Computed values

clean (2×2) adatom-reconstructed Si(111) surface, with rest atoms, after uptake of 10.4 I atoms/nm², removal of one surface atom as SiI3(g), surface unit cell of 1.53 nm² by rev-vdW-DF2//r2SCAN+rVV10 (remark: not checked against measurements; a rebuilt layer, which a real surface needn't reach; an upper bound) → lowest-energy removal cost among the sites examined, any ligands taken off the surface 0.86 eV
Ge(100) 2×1 with both atoms of every dimer bearing one H, after 1.6 HF per nm² have adsorbed, removal of one surface atom as GeF2(g), surface unit cell of 1.28 nm² by r2SCAN+rVV10 (remark: not checked against measurements; a rebuilt layer, which a real surface needn't reach; an upper bound) → lowest-energy removal cost among the sites examined, any ligands taken off the surface 2.58 eV
clean GaAs(110) surface after uptake of 5.9 F atoms/nm², removal of one surface atom as GaF(g), surface unit cell of 1.35 nm² by rev-vdW-DF2//r2SCAN+rVV10 (remark: not checked against measurements; a rebuilt layer, which a real surface needn't reach; an upper bound) → lowest-energy removal cost among the sites examined, any ligands taken off the surface 1.91 eV
4H-SiC(112̄0) with 7.5 HBr nm⁻² adsorbed on the initially clean surface, removal of one surface atom as SiBr(g), surface unit cell of 1.07 nm² by r2SCAN+rVV10 (remark: not checked against measurements; an upper bound) → lowest-energy removal cost among the sites examined, any ligands taken off the surface 8.28 eV
HCl-loaded (6.1 per nm²) GaN(101̄0) with one OH bound to each top Ga and one H bound to each top N, removal of one surface atom as GaCl3(g), surface unit cell of 0.99 nm² by HSE06//r2SCAN+rVV10 (remark: not checked against measurements; a rebuilt layer, which a real surface needn't reach; an upper bound) → lowest-energy removal cost among the sites examined, any ligands taken off the surface 1.09 eV